Crystal, Space group, Case, Method, Remark, ²⁷Al isotropic hyperfine coupling constant [MHz], Axial part b of the aluminum-27 hyperfine interaction (A∥ = A_iso + 2b) [MHz]
wurtzite aluminum nitride, "P63mc, hexagonal", "Zn-Li pair (Zn_Al–Li_Al), charge -1, spin 1, about Cs symmetry, nucleus: Al with 4 N at 1.87 to 1.91 Å, 1.91 Å from the atom with the most spin", PBEsol on HSE06 geometries, the isotropic part lacks core polarization, -9.10, 0.46